WV2O5N (Pc), two solute atoms far from each other; HSEsol; mean density of states in a window of roughly ±0.4 eV centred on E_F: 0.022 states/eV per atom; spin polarization near the Fermi level: 99.91 %; net magnetic moment of the simulation cell (spin only): 6 μ_B; largest atomic spin magnetic moment: 1.436 μ_B
barium bismuth oxide (Ba5Bi3O) (Fmmm), neutral O vacancy, periodic cell with 36 atoms; vdW-DF2; mean density of states in a window of roughly ±0.4 eV centred on E_F: 0.258 states/eV per atom
Mn3Co5Ni2 (P4/mmm), Ir substituting for Co (site 3 of 3), 20% Ir; DFT-PBEsol (remark: not the ground state; doubtful); mean density of states in a window of roughly ±0.4 eV centred on E_F: 1.380 states/eV per atom; spin polarization near the Fermi level: -8.98 %; net magnetic moment of the simulation cell (spin only): 7.439 μ_B; largest atomic spin magnetic moment: 2.042 μ_B
aluminum zirconium carbide (Al4Zr2C5) (R-3m), Pt substituting for Al (site 2 of 2), x_Pt = 6.25%; HSE12s; mean density of states in a window of roughly ±0.4 eV centred on E_F: 0.126 states/eV per atom